Simulation summary

Crystal, Case, Method, Remark, Effective coordination number of Ca, Largest displacement of Ca from its ideal site [Å], Mean bond length of Ti [Å], Shortest bond of Ti [Å], Effective coordination number of Ti, Largest displacement of Ti from its ideal site [Å]
perovskite CaTiO3 with 2 Na for Ca and 2 Nb for Ti in 8 formula units, "one quasi-random cell, stress-free, space group P1", r2SCAN+rVV10, not checked against measurements, 7.7, 0.33, 1.948, 1.831, 5.7, 0.14